First-principles data

amorphous In-Ga-Zn oxide (In:Ga:Zn = 10:1:1), O atom (bonded to 3 In; 3.42 Å from the defect) at an O vacancy holding one H (charge +1; as H on metal; the missing O was bonded to 3 In and 1 Ga; nearest metals Ga at 1.9 Å, In at 2.3 Å, In at 2.5 Å, In at 2.8 Å and In at 3.5 Å) by HSE06 on r²SCAN geometries (remark: such values missed their lab check; a learned potential made the glass) => ¹⁷O quadrupole coupling constant (C_Q) 5.50 MHz
In₂O₃ in the amorphous state, O atom (bonded to 4 In; 3.15 Å from the defect) at an O vacancy (charge +2; the missing O was bonded to 4 In; nearest metals In at 2.1 Å, In at 2.3 Å, In at 2.6 Å, In at 2.7 Å and In at 3.3 Å) by HSE06 on r²SCAN geometries (remark: such values missed their lab check; a learned potential made the glass) => ¹⁷O quadrupole coupling constant (C_Q) 2.24 MHz
a-GaZnO (Ga:Zn = 1:5), O atom (bonded to 4 Zn; 3.28 Å from the defect) at interstitial H (charge -1; as H on metal; nearest metals Zn at 1.7 Å, Ga at 1.8 Å, Zn at 2.2 Å, Zn at 3.0 Å and Zn at 3.1 Å) by LAK on r²SCAN geometries (remark: such values missed their lab check; a learned potential made the glass; usually not the lowest form at this charge; the sign means little, as η is near 1) => ¹⁷O quadrupole coupling constant (C_Q) -2.09 MHz
amorphous Ga2O3, O atom (bonded to 3 Ga; 3.21 Å from the defect) at an O vacancy with one H 3.0 Å away (charge -1; as H on metal; the missing O was bonded to 3 Ga; the metals nearest to the vacant site are Ga at 1.0 Å, Ga at 1.8 Å, Ga at 2.5 Å, Ga at 3.0 Å and Ga at 3.2 Å) by r2SCAN meta-GGA (remark: such values missed their lab check; a learned potential made the glass; metals trap two of the electrons; includes a lasting rearrangement of the glass) => ¹⁷O quadrupole coupling constant (C_Q) 6.89 MHz, asymmetry parameter η of the electric field gradient tensor 0.28
a-InGaO (In:Ga = 1:5), O atom (bonded to 1 In and 2 Ga at 1.82 to 2.12 Å), melt-quench model no. 5, without defects by r²SCAN with semicore states (remark: such values missed their lab check; a learned potential made the glass) => ¹⁷O quadrupole coupling constant (C_Q) 3.54 MHz
a-InGaZnO (In:Ga:Zn = 1:3:2), O atom (bonded to 2 Ga and 1 Zn; 3.33 Å from the defect) at an O vacancy holding one H (charge -1; as H on metal; the missing O was bonded to 2 Ga and 1 Zn; nearest metals Ga at 1.5 Å, Ga at 1.7 Å, Zn at 2.3 Å, Ga at 3.2 Å and Ga at 3.3 Å) by LAK on r²SCAN geometries (remark: such values missed their lab check; a learned potential made the glass; metals trap two of the electrons, and in HSE06 such forms are almost never as stable as charge +1) => ¹⁷O quadrupole coupling constant (C_Q) 4.09 MHz
a-GaZnO (Ga:Zn = 5:1), O atom (bonded to 3 Ga; 3.04 Å from the defect) at an O vacancy (charge 0; the missing O was bonded to 2 Ga and 1 Zn; nearest metals Ga at 1.6 Å, Ga at 1.6 Å, Zn at 2.3 Å, Ga at 2.9 Å and Ga at 3.2 Å) by r2SCAN meta-GGA (remark: such values missed their lab check; a learned potential made the glass) => ¹⁷O quadrupole coupling constant (C_Q) 5.95 MHz, asymmetry parameter η of the electric field gradient tensor 0.50
a-InGaZnO (In:Ga:Zn = 5:1:3), O atom (of a hydroxyl; neighbours In at 2.12 Å (which has 5 O), In at 2.25 Å (6 O), In at 2.44 Å (6 O); H at 1.042 Å; 1.04 Å from the defect) at interstitial H (charge +1; as a hydroxyl; nearest metals In at 2.6 Å, In at 2.6 Å, In at 2.7 Å, In at 2.7 Å and In at 2.8 Å) by r2SCAN meta-GGA (remark: such values missed their lab check; a learned potential made the glass) => ¹⁷O quadrupole coupling constant (C_Q) 3.52 MHz, asymmetry parameter η of the electric field gradient tensor 0.39
a-InGaZnO (In:Ga:Zn = 1:4:1), O atom (bonded to 2 In and 2 Ga at 1.87 to 2.21 Å), melt-quench model no. 7, without defects by r²SCAN with semicore states (remark: such values missed their lab check; a learned potential made the glass) => ¹⁷O quadrupole coupling constant (C_Q) -2.88 MHz
InGaZnO₄ in the amorphous state, O atom (bonded to 1 In, 1 Ga and 1 Zn; 1.73 Å from the defect) at an O vacancy holding two H (charge 0; as one H on metal and a hydroxyl; the missing O was bonded to 3 In; nearest metals In at 2.0 Å, In at 2.2 Å, In at 2.3 Å, Zn at 3.0 Å and In at 3.2 Å) by r2SCAN meta-GGA (remark: such values missed their lab check; a learned potential made the glass; includes a lasting rearrangement of the glass; the sign means little, as η is near 1) => ¹⁷O quadrupole coupling constant (C_Q) 3.64 MHz, asymmetry parameter η of the electric field gradient tensor 0.97
a-GaZnO (Ga:Zn = 1:1), O atom (bonded to 2 Ga and 1 Zn; 3.25 Å from the defect) at interstitial H (charge +1; as a hydroxyl; nearest metals Ga at 2.3 Å, Ga at 2.3 Å, Zn at 2.4 Å, Ga at 2.7 Å and Zn at 3.0 Å) by HSE06 on r²SCAN geometries (remark: such values missed their lab check; a learned potential made the glass; includes a lasting rearrangement of the glass) => ¹⁷O quadrupole coupling constant (C_Q) 6.73 MHz
a-InGaO (In:Ga = 2:1), O atom (bonded to 2 In and 2 Ga; to 1 In and 2 Ga without the defect; 3.25 Å from the defect) at an O vacancy holding one H (charge -1; as H on metal; the missing O was bonded to 2 In and 1 Ga; nearest metals Ga at 1.6 Å, In at 1.9 Å, In at 2.4 Å, In at 3.1 Å and Ga at 3.1 Å) by LAK on r²SCAN geometries (remark: such values missed their lab check; a learned potential made the glass; metals trap two of the electrons, and in HSE06 such forms are almost never as stable as charge +1) => ¹⁷O quadrupole coupling constant (C_Q) 2.04 MHz
amorphous In-Ga oxide (In:Ga = 1:2), O atom (bonded to 3 In and 1 Ga; 2.97 Å from the defect) at an O vacancy holding one H (charge -1; as H on metal; the missing O was bonded to 2 Ga; nearest metals Ga at 1.4 Å, Ga at 1.7 Å, Ga at 2.6 Å, In at 2.9 Å and In at 3.5 Å) by r2SCAN meta-GGA (remark: such values missed their lab check; a learned potential made the glass; metals trap two of the electrons, and in HSE06 such forms are almost never as stable as charge +1) => ¹⁷O quadrupole coupling constant (C_Q) 1.44 MHz, asymmetry parameter η of the electric field gradient tensor 0.69
a-InGaZnO (In:Ga:Zn = 3:2:1), O atom (bonded to 1 In, 1 Ga and 2 Zn; 2.62 Å from the defect) at an O vacancy holding one H (charge -1; as H on metal; the missing O was bonded to 1 In, 1 Ga and 2 Zn; nearest metals Ga at 1.8 Å, Zn at 1.8 Å, In at 2.4 Å, Zn at 2.4 Å and Ga at 2.6 Å) by HSE06 on r²SCAN geometries (remark: such values missed their lab check; a learned potential made the glass; it may ionize in a larger cell; metals trap two of the electrons, and in HSE06 such forms are almost never as stable as charge +1) => ¹⁷O quadrupole coupling constant (C_Q) 1.76 MHz
amorphous In-Zn oxide (In:Zn = 1:2), O atom (bonded to 4 Zn; 3.95 Å from the defect) at interstitial H (charge -1; as a hydroxyl; nearest metals Zn at 2.5 Å, Zn at 2.5 Å, In at 2.7 Å, In at 2.9 Å and Zn at 3.0 Å) by r2SCAN meta-GGA (remark: such values missed their lab check; a learned potential made the glass; it may ionize in a larger cell; metals trap two of the electrons, and in HSE06 such forms are almost never as stable as charge +1; includes a lasting rearrangement of the glass) => ¹⁷O quadrupole coupling constant (C_Q) 1.55 MHz, asymmetry parameter η of the electric field gradient tensor 0.86
amorphous Ga-Zn oxide (Ga:Zn = 1:2), O atom (bonded to 2 Ga and 1 Zn; 2.29 Å from the defect) at an O vacancy (charge +2; the missing O was bonded to 3 Zn; nearest metals Zn at 1.8 Å, Zn at 1.9 Å, Ga at 3.0 Å, Ga at 3.1 Å and Ga at 3.2 Å) by LAK on r²SCAN geometries (remark: such values missed their lab check; a learned potential made the glass; includes a lasting rearrangement of the glass) => ¹⁷O quadrupole coupling constant (C_Q) 4.51 MHz